We ran r2SCAN+rVV10 on CsMgI<sub>3</sub> (space group #194) and found that its Mg–I nearest-neighbor distance is 2.91 Å and its Cs–I nearest-neighbor distance is 4.08 Å.
We ran r2SCAN on Sr2Rh3AgSn4 (space group P-4m2) and found that its Rh–Sn nearest-neighbor distance is 2.61 Å, its Ag–Sn nearest-neighbor distance is 2.71 Å and its Sr–Rh nearest-neighbor distance is 3.50 Å.